unmodified gold (111), ordered monolayer of the thiol C11H25NS (R-SH → RS* + ½ H2, R = 11-aminoundecyl) by BEEF-vdW on rev-vdW-DF2 geometries (remark: not checked against measurements; without the metal adatoms that real thiolates bind; without the herringbone reconstruction; a small difference, which magnifies errors) -> ΔE_rxn per additional molecule for a coverage change from 3.92 to 4.58 nm⁻² (exothermic if negative) -1.1 eV, ΔE_rxn per additional molecule for a coverage change from 4.58 to 5.49 nm⁻² (exothermic if negative) 1.0 eV
gadolinium-doped Hf0.5Zr0.5O2 in the polar Pca2_1 phase, Gd on 6.25% of cation sites with compensating V_O on 1.56% of O sites, (111) film, +1% biaxial strain, one Hf15Zr15Gd2O63 SQS by PBEsol (remark: not checked against measurements) -> a-axis length 5.276 Å, unit-cell edge b 5.075 Å, c lattice parameter 5.108 Å
α-cristobalite SiO2(101) with a single-silanol density of 4.9 × 10^14 cm⁻², etch step (*O)3Si(OH) + HF(g) → (*O)3SiF + H2O(g) (HF replacing OH), A = 1.63 nm² per surface cell by RPBE//r2SCAN+rVV10 (remark: not checked against measurements) -> pre-reaction adsorption energy, negative for a bound state -0.40 eV, ΔE (separated reactants → separated products) -0.38 eV, ΔE_rxn (separated reactants → separated products, most favourable site found) -0.43 eV, reaction energy from the separated reactants to the adsorbed products, before desorption -0.44 eV, energy to desorb the gaseous product 0.07 eV
AlCl3 on clean β-Ga2O3(010), molecular adsorbate, areal density 0.73 nm⁻² by ωB97M-V//r2SCAN+rVV10 (remark: not checked against measurements; the surface is metastable, as it has a lower form; at best metastable, as a reacted form is lower in r2SCAN+rVV10) -> adsorption energy referenced to half a gas-phase Al2Cl6 molecule -3.01 eV
reaction dmap* + HI* → Hdmap* + I* on Ni(111), Hdmap: 1-dimethylamino-2-propanol, dmap: 1-dimethylamino-2-propoxide by optB88-vdW//rev-vdW-DF2 (remark: the same calculation in rev-vdW-DF2 missed its lab check; the path may rise further; only an estimate, as no saddle converged) -> transition-state energy relative to the separately adsorbed reactants 0.55 eV
product complex of the gas-phase ligand exchange Ti(N(CH3)2)4 + AlCl3 → Ti(N(CH3)2)3Cl + Al(N(CH3)2)Cl2, singlet spin state by ωB97X-D3(BJ) -> entropy with respect to the infinitely separated reactants (298 K, 1 bar) -225.3 J/(mol K), bond length d_N–Al of the additional bond between the two reacting species 1.91 Å, N-Al Mayer bond order (extra bond between the reactants) 0.67, net Hirshfeld charge on the first reactant moiety 0.28 e
gas-phase reaction GeMe3(acac) → GeMe2(acac) + Me, acac: acetylacetonato by a collision-limit estimate on ωB97M-V//PBE0-D3(BJ) (remark: not checked against measurements) -> log10 of an upper bound on the high-pressure rate constant in s⁻¹ at 200 °C -9.8, log10 of an upper bound on the high-pressure rate constant in s⁻¹ at 300 °C -5.0, log10 of an upper bound on the high-pressure rate constant in s⁻¹ at 400 °C -1.6
the gas-phase reaction GaCl2(NiPr2) → GaCl2 + NiPr2 by a collision-limit estimate on ωB97M-V//PBE0-D3(BJ) (remark: not checked against measurements) -> log10 of an upper bound on the high-pressure rate constant in s⁻¹ at 200 °C -13.4, log10 of an upper bound on the high-pressure rate constant in s⁻¹ at 300 °C -7.6, log10 of an upper bound on the high-pressure rate constant in s⁻¹ at 400 °C -3.4
CHC-covered Si-terminated PtSi(011) (cell axes b < a < c), lateral cell area: 1.58 nm² by r2SCAN+rVV10//rev-vdW-DF2 (remark: not checked against measurements) -> adsorbate formation energy averaged over the layer, 0.6 nm⁻², with chemical potentials set by CH4(g) and H2(g) 3.74 eV, adsorbate formation energy averaged over the layer, 2.5 nm⁻², with chemical potentials set by CH4(g) and H2(g) 3.74 eV, adsorbate formation energy averaged over the layer, 5.1 nm⁻², with chemical potentials set by CH4(g) and H2(g) 3.74 eV, adsorbate formation energy averaged over the layer, 6.3 nm⁻², with chemical potentials set by CH4(g) and H2(g) 3.97 eV
amorphous In-Ga-Zn oxide (In:Ga:Zn = 1:3:6), O atom (neighbours Ga at 1.87 Å (which has 3 O), Zn at 1.89 Å (3 O), Zn at 1.91 Å (4 O); 2.96 Å from the defect) at an O vacancy (charge +1; the missing O was bonded to 1 Ga and 3 Zn; nearest metals Zn at 1.8 Å, Ga at 1.8 Å, Zn at 2.4 Å, Zn at 2.7 Å and Zn at 3.3 Å) by r2SCAN (remark: a learned potential made the glass; this form is never the stable one in HSE06) -> atomic s spin population ρ_s in the PAW sphere 0.006 electrons, p-projected spin density integrated over the atomic PAW sphere 0.044 electrons
amorphous oxide with a metal composition of In:Ga:Zn = 2:1:3, metal atom (of those within 4 Å) whose 1s level changes most at interstitial H (charge +1) by LAK ΔSCF on r2SCAN geometries (remark: not checked against measurements; a learned potential made the glass) -> site-to-site variation (1σ) in the In 3d core-level shift across the 4 sites where the atom in question is In 0.49 eV
first transition state in the aqueous cleavage of the Zr-O bond of Zr(OH)3-OSi(OH)3 (a cluster model of a silicate of Zr) by HCl, 3 further explicit waters, etchant at 1 mol/L, its parts already together, a path on which the metal first binds the new group; at this point: Zr-Cl forms by B3LYP-D4/C-PCM -> length of the Zr–O bond to the leaving group 1.992 Å, imag. freq. (abs. value) 80 cm⁻¹, interatomic distance r(Zr-Cl) for the developing bond 3.703 Å, attack angle relative to the bond to the leaving group 73 degrees